DFT results

| Compound | Space group | System | Theory | Electron affinity (EA) [eV] |
|---|---|---|---|---|
| Ga4AlN2P3 | R3m | (11-20) surface, 3.6 Å film | DFT-HSE06 | 3.09 |
| orthorhombic ordered AgCl0.5Br0.5 (010) surface | Fmm2 | 5.9 Å thick film | PBEsol+D3(BJ) | 4.08 |
| tetragonal Al2AsBi (110) surface | I-42d | 4.3 Å thick film | rev-vdW-DF2 | 3.71 |
| monoclinic In2ZrSe3 | P2_1/m | two-dimensional crystal, 1 ML | r2SCAN+rVV10 | 4.07 |